Computed values

crystal, space group, system, method, remark, result
rock-salt MoC, -, -, PBE, -, density of states within about 0.2 eV of the Fermi level 0.648 states/eV per atom; mean Fermi velocity 5.718 10⁵ m/s; shear modulus (Hill average) 160.5 GPa; Young's modulus (Hill average) 415.1 GPa; elastic constant C11 668.2 GPa; elastic constant C12 168.4 GPa
hexagonal Ba-Ru compound BaRu₂, No. 191, -, PBEsol, -, formation energy 0.5 eV per atom
molybdenum oxide (MoO₂), -, nanosheet, PBE, -, ionization potential 6.7 eV
orthorhombic Co-Ag compound Co₉Ag, No. 38, -, EAM (force field), without LO-TO splitting, highest zone-center phonon frequency 303 cm⁻¹
hexagonal SiO₂, No. 180, at a pressure of 2.5 GPa, PBE+D3(BJ), doubtful, hole mass (harmonic mean over directions) 2.721 m_e
orthorhombic Cd₂Mg₂S₃Te, No. 47, -, r2SCAN, -, density of states within about 0.2 eV of the Fermi level 0.056 states/eV per atom
Hg3SeTe2, P3m1, -1.2% uniaxial strain along [0001], Stillinger-Weber (force field), -, "energy relative to the unstrained cell 0.715 meV/atom; uniaxial stress, positive in tension -0.613 GPa"
orthorhombic lead tin oxide (PbSnO₃), No. 38, +2.25% isotropic strain within the (010) plane, PET-MAD-S 1.6 (machine-learned potential), without LO-TO splitting, highest zone-center phonon frequency 629 cm⁻¹